First-principles data

1. orthorhombic TiSi (space group Pnma), at stoichiometry: RPBE + transition-state theory with r²SCAN vibrations (remark: the same calculation in r2SCAN missed its lab check on diffusion in compounds; leaves out a mechanism that could be faster; a lower path may exist) local Arrhenius slope at 300 °C, as an activation energy, of the net-transport (not tracer) diffusivity of Ti in the a direction 5.20 eV, log₁₀ of the a-axis Ti diffusivity for net mass transport (not the tracer diffusivity) in cm²/s at 100 °C -68.9, log₁₀ of the a-axis Ti diffusivity for net mass transport (not the tracer diffusivity) in cm²/s at 300 °C -44.3, log₁₀ of the a-axis Ti diffusivity for net mass transport (not the tracer diffusivity) in cm²/s at 400 °C -37.5
2. orthorhombic TiSi2 (space group Fddd), Si-rich by 0.2 at.%, a < b < c: RPBE + transition-state theory with r²SCAN vibrations (remark: the same calculation in r2SCAN missed its lab check on diffusion in compounds; leaves out a mechanism that could be faster; a lower path may exist) Arrhenius activation energy of the c-axis mass-transport diffusion coefficient of Ti (not the tracer coefficient) at 300 °C 4.00 eV, log10 of the mass-transport (non-tracer) diffusion coefficient of Ti along the c axis in cm²/s at 100 °C -56.1, log10 of the mass-transport (non-tracer) diffusion coefficient of Ti along the c axis in cm²/s at 300 °C -37.2, log10 of the mass-transport (non-tracer) diffusion coefficient of Ti along the c axis in cm²/s at 400 °C -32.0